Simulation summary

| Formula | Symmetry | System | Method | Remark | Result |
|---|---|---|---|---|---|
| wurtzite zinc oxide | - | complex formed by Na incorporated on the Zn sublattice and Li in an interstitial position (Na_{Zn}–Li_{i}), charge 0, atom: O with 1 Li at 1.87 Å, 3 Zn at 1.97 to 1.99 Å and 1 Na at 2.25 Å, 1.9 Å from the defect | r²SCAN ΔSCF | such values missed their lab check | O 1s core-electron binding energy shift (ΔCEBE) relative to the pristine lattice -0.25 eV; initial-state O 1s binding-energy shift with respect to the pristine crystal -0.41 eV; final-state contribution to the O 1s core-level shift relative to the perfect crystal 0.16 eV |
| hafnon (hafnium silicate) | - | complex formed by La incorporated on the Hf sublattice and H in an interstitial position (La_{Hf}–H_{i}), charge 0, atom: O with 1 Si at 1.60 Å, 1 Hf at 2.15 Å and 1 La at 2.29 Å, 2.3 Å from the defect | PBEsol ΔSCF on r²SCAN geometries | such values missed their lab check | O 1s core-electron binding energy shift (ΔCEBE) relative to the pristine lattice -0.42 eV |
| pristine Mo(110) | - | O atom (bonded to C, and to 2 Mo of the surface; one of 2 alike) of intact adsorbed dicobalt hexacarbonyl tert-butylacetylene, coverage 0.65 per nm² | r²SCAN ΔSCF on r²SCAN+rVV10 geometries | not checked against measurements; partly dissociated, with a bond stretched by over 18% | ΔEB(O 1s) + Φ(adsorbate-free surface), relative to gaseous Co2(CO)6(HC≡CtBu), O bonded to C -3.63 eV; initial-state part of the O 1s shift (relative to O bonded to C in gaseous CCTBA, after adding the adsorbate-free surface's work function) -0.61 eV; final-state (screening) part of the O 1s shift (relative to O bonded to C in gaseous CCTBA, after adding the adsorbate-free surface's work function) -3.02 eV |
| pristine W(110) | - | O atom (bonded to S) of intact adsorbed MeSO3H, coverage 0.88 per nm² | r²SCAN ΔSCF on r²SCAN+rVV10 geometries | not checked against measurements; at best metastable, as a reacted form is lower; a charge-transfer final state, so the main line may lie higher | core-level O 1s binding-energy shift (relative to O bonded to S in gaseous MeSO3H, after adding the adsorbate-free surface's work function) -0.92 eV; final-state (screening) part of the O 1s shift (relative to O bonded to S in gaseous MeSO3H, after adding the adsorbate-free surface's work function) -2.02 eV |
| non-crystalline In–Ga–Zn oxide with [In]:[Ga]:[Zn] = 1:3:6 | - | O atom (neighbours Zn at 1.89 Å (which has 4 O), Zn at 1.91 Å (4 O), Ga at 2.15 Å (4 O), In at 2.44 Å (4 O); 3.12 Å from the defect) at an O vacancy holding one H (charge -1; as H on metal; the missing O was bonded to 1 In, 1 Ga and 2 Zn; nearest metals Zn at 1.9 Å, Zn at 2.0 Å, Ga at 2.0 Å, In at 2.2 Å and Zn at 2.8 Å) | r²SCAN ΔSCF | not checked against measurements; a learned potential made the glass; it may ionize in a larger cell; metals trap two of the electrons, and in HSE06 such forms are almost never as stable as charge +1; without the cell's charged background, about 0.2 eV higher per unit of positive charge | EB(O 1s) − ⟨EB(O 1s, defect-free film)⟩ -1.27 eV |
| a-ZrO2-coated a-Al2O3 | - | O atom (bonded to 3 Zr at 2.04 to 2.09 Å; 2.3 Å from the defect's centre; 4.2 Å into the amorphous ZrO2 from the interface) at interstitial H (charge -1; 2.0 Å into the amorphous ZrO2 from the interface) in a stack | PBEsol ΔSCF on HSE06 geometries | atoms' shifts narrowly missed their lab check; one small model of the interface | defect-induced shift in the O 1s binding energy of the same atom -0.22 eV; initial-state contribution to the O 1s core-level shift relative to the same atom without the defect -0.21 eV; O 1s ΔBE, final-state part (with defect minus without, same atom) -0.01 eV |
| a-In-Zn-O (cation ratio In:Zn = 1:2) | - | O atom (neighbours Zn at 1.99 Å (which has 4 O), In at 2.08 Å (5 O), In at 2.14 Å (5 O); 2.47 Å from the defect) at an O vacancy holding one H (charge -1; as H on metal; the missing O was bonded to 2 In and 2 Zn; nearest metals In at 1.9 Å, Zn at 2.1 Å, Zn at 2.1 Å, In at 2.2 Å and Zn at 3.5 Å) | LAK ΔSCF on r²SCAN geometries | not checked against measurements; a learned potential made the glass; it may ionize in a larger cell; metals trap two of the electrons, and in HSE06 such forms are almost never as stable as charge +1; without the cell's charged background, about 0.2 eV higher per unit of positive charge | EB(O 1s) − ⟨EB(O 1s, defect-free film)⟩ -0.59 eV |
| 4H-silicon carbide | - | complex formed by S incorporated on the C sublattice and O in an interstitial position (S_{C}–O_{i}), 4H polytype, charge 0, on the C site with 4 Si at 1.89 Å, atom: O with 3 Si at 1.74 to 1.77 Å, part of the defect | HSE06 ΔSCF on r²SCAN geometries | such values missed their lab check | O 1s core-level binding energy shift relative to substitutional O on the C site in charge state +2 -4.19 eV |
| hydroxylated monoclinic ZrO2(001) surface (7.5 bridging OH/nm²) | - | O atom (in C2H3O2; bonded to C, and to Zr of the surface) of reacted acetic acid (split into C2H3O2 (on Zr) and H (on O)), coverage 0.93 per nm² | HSE06 ΔSCF on r²SCAN+rVV10 geometries | not checked against measurements; other products may be lower | O 1s BE shift (reference: O attached to C in AcOH vapor) -1.63 eV |
| a-In-Ga-O (cation ratio In:Ga = 1:5) | - | O atom (neighbours Ga at 1.82 Å (which has 4 O), Ga at 1.89 Å (4 O), Ga at 2.12 Å (5 O); 2.59 Å from the defect) at an O vacancy (charge 0; the missing O was bonded to 3 Ga; nearest metals Ga at 1.4 Å, Ga at 1.7 Å, Ga at 2.1 Å, Ga at 3.1 Å and Ga at 3.6 Å) | r²SCAN ΔSCF | not checked against measurements; a learned potential made the glass | EB(O 1s) − ⟨EB(O 1s, defect-free film)⟩ -0.41 eV |
| amorphous In-Ga-Zn oxide (In:Ga:Zn = 3:1:1) | - | O atom (neighbours In at 2.08 Å (which has 5 O), In at 2.20 Å (6 O), In at 2.22 Å (5 O), In at 2.34 Å (5 O); 2.47 Å from the defect) at an O vacancy (charge +2; the missing O was bonded to 3 In and 1 Zn; nearest metals In at 2.2 Å, In at 2.4 Å, Zn at 2.7 Å, In at 2.7 Å and Zn at 2.9 Å) | r²SCAN ΔSCF | not checked against measurements; a learned potential made the glass; without the cell's charged background, about 0.2 eV higher per unit of positive charge | EB(O 1s) − ⟨EB(O 1s, defect-free film)⟩ 0.50 eV |
| non-crystalline In–Ga–Zn oxide with [In]:[Ga]:[Zn] = 1:3:2 | - | O atom (of a hydroxyl; neighbours Ga at 1.95 Å (which has 5 O), Ga at 1.99 Å (5 O); H at 0.974 Å; 0.97 Å from the defect) at interstitial H (charge +1; as a hydroxyl; nearest metals Ga at 2.5 Å, Ga at 2.5 Å, Ga at 3.3 Å, Zn at 3.4 Å and Ga at 3.5 Å) | LAK ΔSCF on r²SCAN geometries | a learned potential made the glass; without the cell's charged background, about 0.2 eV higher per unit of positive charge | EB(O 1s) − ⟨EB(O 1s, defect-free film)⟩ 2.25 eV |
| hydroxylated monoclinic HfO2(001) surface (7.6 bridging OH/nm²) | - | O atom (in C9H21O3Ti; bonded to C and Ti, and to Hf of the surface) of the adsorbed product of the step O-H* + Ti(OiPr)4 → O-Ti(OiPr)3* + iPrOH, coverage 0.95 per nm² | r²SCAN ΔSCF on r²SCAN+rVV10 geometries | not checked against measurements; the product may have lower forms | ΔEB O 1s vs. gas-phase Ti(OiPr)4 O bonded to C and Ti 0.00 eV; initial-state part of the O 1s shift (relative to O bonded to C and Ti in gaseous Ti(OiPr)4) 1.02 eV; final-state (screening) part of the O 1s shift (relative to O bonded to C and Ti in gaseous Ti(OiPr)4) -1.02 eV |
| amorphous In-Zn oxide (In:Zn = 2:1) | - | O atom (of those within 4 Å) whose 1s level changes most at an O vacancy (charge 0) | r²SCAN ΔSCF | not checked against measurements; a learned potential made the glass; some sites may ionize in a larger cell; some sites aren't minima in HSE06; some sites include a lasting rearrangement of the glass | O 1s XPS binding-energy shift from the element's average in the defect-free film (mean over the 5 sites 4-fold coordinated by In) -0.08 eV |
| film of HfO2 on SiO2-covered Si(001) | - | O atom (bonded to 2 Si at 1.60 to 1.68 Å with an angle of 146°; 2.5 Å from the defect's centre; at the Si/SiO2 interface at the channel's upper face) at interstitial H (charge +1; 0.9 Å into the Si from the Si/SiO2 interface at the channel's upper face) in a stack | HSE06 ΔSCF | atoms' shifts narrowly missed their lab check; one small model of the interface | defect-induced shift in the O 1s binding energy of the same atom 0.99 eV |
| non-crystalline In–Ga–Zn oxide with [In]:[Ga]:[Zn] = 3:2:1 | - | O atom (neighbours Ga at 1.90 Å (which has 5 O), Zn at 1.97 Å (4 O), In at 2.19 Å (6 O), In at 2.23 Å (6 O)), defect-free, quenched sample 8 | r²SCAN ΔSCF | not checked against measurements; a learned potential made the glass | EB(O 1s) − ⟨EB(O 1s, defect-free film)⟩ 0.36 eV |
| a-Al2O3-coated a-SiO2 | - | O atom (bonded to 3 Al at 1.81 to 1.88 Å; 1.8 Å from the defect's centre; 3.6 Å into the amorphous Al2O3 from the interface) at an O vacancy (charge +2; 5.2 Å into the amorphous Al2O3 from the interface) in a stack | r²SCAN ΔSCF on HSE06 geometries | atoms' shifts narrowly missed their lab check; one small model of the interface; includes a wider rearrangement of the stack | defect-induced shift in the O 1s binding energy of the same atom 0.94 eV |
| Ti3AlC(001)/a-HfO2/Ti3AlC(001) MIM structure | - | O atom (bonded to 4 Hf at 2.04 to 2.56 Å; 3.2 Å from the defect's centre; 4.5 Å into the amorphous HfO2 from the electrode's outer plane) at F on O's site (1.8 Å into the amorphous HfO2 from the electrode's outer plane) in a stack | r²SCAN ΔSCF | atoms' shifts narrowly missed their lab check; one small model of the interface; the stack's own moments are left out; the shift's zero is unsure by a few tenths of an eV | O 1s CLS vs. the mean BE 3–5.5 Å from the metal in defect-free a-HfO2 -0.21 eV |
| pristine Pd(111) | - | O atom (bonded to C; O-C 1.17 Å; one of 2 alike) of intact adsorbed Mo(CO)6, coverage 0.95 per nm² | PBEsol ΔSCF on r²SCAN+rVV10 geometries | not checked against measurements; at best metastable, as a reacted form is lower | O 1s XPS chemical shift (work function of the adsorbate-free surface added) from O bound to C in gas-phase molybdenum hexacarbonyl -3.04 eV |
| fluorinated bixbyite-type Y2O3(111) with 3.1 F atoms/nm² in bridge sites | - | O atom (in CHO2; bonded to C, and to 2 Y of the surface) of reacted HCOOH (split into CHO2 (on Y) and H (on O)), coverage 0.52 per nm² | r²SCAN ΔSCF on r²SCAN+rVV10 geometries | not checked against measurements; other products may be lower | O 1s BE shift (reference: O attached to C in HCOOH vapor) -1.97 eV; initial-state contribution to the O 1s core-level shift relative to O bonded to C in gas-phase HCOOH -0.06 eV; final-state effect on the O 1s core-electron binding energy shift from O bonded to C in gaseous HCOOH -1.91 eV |
| a-HfO2-coated a-In2O3 | - | O atom (bonded to 4 In at 2.10 to 2.17 Å; 3.0 Å from the defect's centre; 2.4 Å into the amorphous In2O3 from the interface) at an O vacancy with added N (charge -1; at the interface) in a stack | PBEsol ΔSCF on HSE06 geometries | atoms' shifts narrowly missed their lab check; one small model of the interface | defect-induced shift in the O 1s binding energy of the same atom -0.22 eV; initial-state contribution to the O 1s core-level shift relative to the same atom without the defect -0.22 eV; O 1s ΔBE, final-state part (with defect minus without, same atom) 0.00 eV |
| a-HfO2-coated a-InGa3Zn2O8 | - | O atom (bonded to 1 H at 0.96 Å, 1 Ga at 1.86 Å and 1 Zn at 2.02 Å; bonded to the added H; 0.4 Å into the amorphous InGa3Zn2O8 from the interface) at Si on Ga's site with added H (charge +2; 1.8 Å into the amorphous InGa3Zn2O8 from the interface) in a stack | HSE06 ΔSCF | atoms' shifts narrowly missed their lab check; one small model of the interface; includes a wider rearrangement of the stack | defect-induced shift in the O 1s binding energy of the same atom 2.88 eV |
| SiO2/Si(001) interface | - | O atom (bonded to 2 Si at 1.64 to 1.66 Å with an angle of 154°; 2.2 Å from the defect's centre; 0.5 Å into the amorphous SiO2 from the interface) at a regular Si-Si bond with added F (charge -1; 0.3 Å into the amorphous SiO2 from the interface) in a stack | r²SCAN ΔSCF on HSE06 geometries | atoms' shifts narrowly missed their lab check; one small model of the interface; the passivant doesn't stay bonded at the defect | defect-induced shift in the O 1s binding energy of the same atom -0.48 eV |
| Cu2O | Pn-3m | Zn on Cu's site next to interstitial H, charge 0, atom: O with 3 Cu at 1.82 to 1.92 Å and 1 Zn at 1.95 Å, 1.9 Å from the defect | HSE06 ΔSCF on r²SCAN geometries | such values missed their lab check | O 1s core-electron binding energy shift (ΔCEBE) relative to the pristine lattice -0.43 eV |